Simulation summary

- an O vacancy with added 2 H near the interface of amorphous SiO2 on amorphous InGaZnO4, 0.8 Å into the amorphous InGaZnO4 from interface 1: DFT-HSE06 (remark: one site in one model; a metastable level; the passivant doesn't stay bonded at the defect; this method missed its lab check) Fermi level above the amorphous InGaZnO4 VBM at which charge states +3 and +2 have equal formation energy 0.93 eV
- C on O's site with added F near the interface of amorphous Al2O3 on amorphous InGaZnO4, 2.8 Å into the amorphous InGaZnO4 from interface 1: HISS (remark: one site in one model; includes a wider rearrangement of the stack; an unsure charge correction; the same calculation in HSE06 missed its lab check) Fermi level above the amorphous InGaZnO4 VBM at which charge states +4 and +3 have equal formation energy 1.38 eV
- O_i near the a-HfO2/a-InGaZnO4 interface, 1.8 Å into the amorphous HfO2 from interface 1, bonded to 3 Hf at charge +2, bonded to 1 Ga + 2 Hf + 1 In at charge -2: HISS (remark: one site in one model; the defect moves or rebonds away from this site; not converged with the cell's size; the same calculation in HSE06 missed its lab check) Fermi level above the amorphous InGaZnO4 VBM at which charge states +2 and 0 have equal formation energy 2.16 eV